First-principles data

- Mg2CoIn in Cmcm: DFT (r2SCAN) fractional change in magnetic moment per fractional change in volume 1.32, bulk modulus under hydrostatic loading 54.6 GPa
- tetragonal CeEuV2O8 in No. 119: hybrid DFT (HSE06) calculated minimum direct band gap 0.18 eV
- rhombohedral Cr2ZnN in No. 160: DFT (r2SCAN) V_zz(Zn) -5.61 ×10²¹ V/m², Zn-site field-gradient asymmetry parameter 0.21, Zn quadrupolar coupling constant C_Q (absolute value) 16.5 MHz, highest-frequency Zn NQR line 4.92 MHz, V_zz(N) 0.59 ×10²¹ V/m², N-site field-gradient asymmetry parameter 0.71
- hexagonal IrIn6Sb2 in No. 189: r2SCAN+rVV10 absorption cross section per unit volume of a small sphere in water from 400 to 700 nm 12 μm²/μm³, absorption cross section per unit volume of a small sphere in water from 700 to 1350 nm 3.3 μm²/μm³
- hexagonal LaMn2Ir3 in No. 191: DFT (r2SCAN) worst-axis ρ_0λ 18.1 ×10⁻¹⁶ Ω m², spin polarization of the current 6 %
- tetragonal YPd2GeSi in No. 129: DFT (r2SCAN) unscreened intraband plasma energy 5.18 eV, lowest bare plasma energy over all polarisations 4.19 eV, energy of the lowest plasmon mode 15.26 eV, negative of the ratio of the real to the imaginary part of the permittivity at 633 nm 0.75, absorptance averaged over the solar spectrum in the opaque limit 37 %, T_lum (film thickness 10 nm) 41 %
- tetragonal ordered Hf0.5Ti0.5GeSb in No. 99: DFT (r2SCAN) germanium 4p occupation number per atom 2.8, occupied Ge 4p band center relative to the Fermi level -3.38 eV, antimony 5s occupation number per atom 1.6, occupied Sb 5s band center relative to the Fermi level -9.31 eV, antimony 5p occupation number per atom 3.4, occupied Sb 5p band center relative to the Fermi level -2.93 eV
- triclinic C8H20NiO8 in No. 2: r2SCAN+rVV10 NN H–O separation 0.97 Å, NN H–C separation 1.09 Å, NN C–O separation 1.25 Å, NN Ni–O separation 2.04 Å
- BaSr4Al5Sn in P-6m2: DFT (r2SCAN) unscreened intraband plasma energy 2.52 eV, lowest bare plasma energy over all polarisations 2.42 eV, energy of the lowest plasmon mode 11.05 eV, absorptance averaged over the solar spectrum in the opaque limit 48 %, T_lum (film thickness 10 nm) 23 %, bandwidth of hyperbolic dispersion 0.00 eV
- C12H7Cl4NO2S in P-1: r2SCAN+rVV10 calculated minimum direct band gap 3.27 eV
- LiNdGe in P-62m: DFT (r2SCAN) imaginary part of the interband dielectric function at 3 eV 13, imaginary part of the interband dielectric function at 5 eV 7.1
- monoclinic K2Li2ThSe4 in No. 12: r2SCAN+rVV10 Li quadrupolar coupling constant C_Q (absolute value) 0.031 MHz, highest-frequency Li NQR line 0.018 MHz, V_zz(Th) 13.3 ×10²¹ V/m², Th-site field-gradient asymmetry parameter 0.10, Th quadrupolar coupling constant C_Q (absolute value) 1000 MHz, highest-frequency Th NQR line 299 MHz
- monoclinic AgPu2O8 in No. 12: r2SCAN shifted to the HSE06 gap n_∞ 2.56, high-frequency dielectric constant ε_∞ 6.57, n(589 nm) 2.60, birefringence Δn at long wavelengths 0.636, birefringence at 589 nm 1.367, direct absorption onset at α = 1 μm⁻¹ 1.76 eV
- tetragonal NaAgSe in No. 129: DFT (r2SCAN) G 18.9 GPa, tensile modulus 49.1 GPa, Poisson ratio (ν) 0.30, crystal density 5.36 g cm⁻³, bulk modulus under hydrostatic loading 40.2 GPa, universal anisotropy index (5G_V/G_R + K_V/K_R − 6) 0.19
- orthorhombic La3InGe2 in No. 71: DFT (r2SCAN) electronic DOS at the Fermi energy 0.71 per eV per atom
- hexagonal ordered ScTe0.5Se0.5 in No. 194: DFT (r2SCAN) Sc 3d projected DOS at the Fermi level (states/eV per Sc atom) 0.67, Te 5s projected DOS at the Fermi level (states/eV per Te atom) 0.003, Te 5p projected DOS at the Fermi level (states/eV per Te atom) 0.032, Se 4p projected DOS at the Fermi level (states/eV per Se atom) 0.018
- tetragonal Tl2CuPdF6 in No. 139: r2SCAN+U thallium 6s occupation number per atom 1.9, occupied Tl 6s band center relative to the valence band maximum -2.48 eV, thallium 6p occupation number per atom 0.4, occupied Tl 6p band center relative to the valence band maximum -3.81 eV, copper 3d occupation number per atom 9.1, occupied Cu 3d band center relative to the valence band maximum -3.52 eV
- tetragonal MnFe4Al3 in No. 123: DFT (r2SCAN) electronic DOS at the Fermi energy 0.46 per eV per atom
- Ra2LaWO6 in R-3m: r2SCAN+U CBM effective mass 1.50 m_0
- monoclinic ordered Na1.5Li0.5US3 in No. 12: DFT (r2SCAN) cell volume per atom 22.5 A^3/atom
- tetragonal La2Pd5Sn in No. 107: DFT (r2SCAN) imaginary part of the interband dielectric function at 0.5 eV 31, imaginary part of the interband dielectric function at 0.75 eV 48, imaginary part of the interband dielectric function at 1 eV 54, imaginary part of the interband dielectric function at 1.25 eV 41, imaginary part of the interband dielectric function at 1.5 eV 28, imaginary part of the interband dielectric function at 2 eV 16
- monoclinic YZrNbN3 in No. 11: DFT (r2SCAN) nitrogen 2p occupation number per atom 4.1, occupied N 2p band center relative to the Fermi level -4.23 eV
- CuPt2S4 in P2/m: DFT (r2SCAN) mean Cu Bader volume 14.3 Å³, mean Pt Bader volume 16.3 Å³, mean S Bader volume 19.6 Å³
- orthorhombic HfNbSi2 in No. 26: DFT (r2SCAN) absorption cross section per unit volume of a small sphere in water from 400 to 700 nm 14 μm²/μm³, absorption cross section per unit volume of a small sphere in water from 700 to 1350 nm 5.2 μm²/μm³